formula  symmetry  system  method  remark  net magnetization [μB per atom]  experiment
Zr$_{4}$CoAg  P4/mmm  (110) slab, thickness t = 9.0 Å  DFT-r2SCAN  -  0.26  -
Ba$_{3}$IrO$_{6}$  C2/m  (010) slab, thickness t = 6.0 Å  DFT-HSE06  not the ground state  0.30  -
VSe$_{5}$  Cmcm  -  r2SCAN+SOC  -  0.17  -
GdCu$_{2}$Si$_{2}$  I4/mmm  -  N12  -  1.37  -
ScCo2Sn  P4/mmm  -  DFT-HSE06  -  0.29  ScCo2Sn (Fm-3m): saturation moment per atom = 0.255 μB (at 4.2 or 5 K)
Fe$_{3}$InSn$_{2}$  Cmmm  -  DFT-PBEsol  not the ground state  0.85  -
CoCu$_{2}$  P$\bar{6}$m2  -  r2SCAN+rVV10  -  0.60  -
RuCo$_{2}$Ni$_{2}$RhAl$_{6}$  Pmm2  -  DFT-HSE06  -  0.14  -